DFT results

## FeB-type TiSi(100) slab, slab thickness = 13.1 Å
LDA results
work function φ: 3.2 eV